Calculated properties

Formula, Symmetry, Case, Method, Result
monoclinic Mg6Ca3SrBa2, "C2/m, monoclinic", -, HSE06, formation energy 0.0 eV/atom
tetragonal SrLiNaSiO4, "I-4, tetragonal", -, r2SCAN, static k value 9
trigonal Cu2MgSrSi2, "P-3m1, trigonal", -, r2SCAN, unit-cell parameter a 4.163 Å; c lattice constant 7.292 Å; crystallographic density Dx 4.479 g/cm3; mean nearest-neighbor separation 2.600 Å
MgHg3S4, P3m1, +4.5% shear strain between [1-100] and [0001], HSE06, mean nearest-neighbor separation 2.522 Å; shortest Mg–neighbor distance in the first coordination shell 2.464 Å; largest Mg–ligand distance in the first coordination shell 2.497 Å